Computed values

Q: What does WC give for MgWRh2 (P4/mmm, no. 123) (under biaxial strain of +4.5% in the (100) plane)?
A: The density of states within about 0.2 eV of the Fermi energy is 0.702 states/eV per atom and the average in-plane stress (tensile positive) is 12.60 GPa.

Task: estimate the GFN1-xTB (tight binding) result for Ge3C (P3m1, no. 156).
Answer: density of states within about 0.2 eV of the Fermi energy 0.139 states/eV per atom, Voigt–Reuss–Hill shear modulus 31.26 GPa, Hill-averaged Young's modulus 84.50 GPa, elastic stiffness constant C11 128.6 GPa, elastic stiffness constant C12 82.87 GPa and elastic stiffness constant C13 57.27 GPa

Q: What does vdW-DF2 give for Sn3ZnSe4 (Amm2)?
A: The ΔEf is -0.47 eV atom⁻¹.

Task: estimate the r2SCAN result for K2PoI6 (I4/m, no. 87).
Answer: ⟨ε∞⟩ 4.678 and long-wavelength refractive index n∞ averaged over polarisation directions 2.163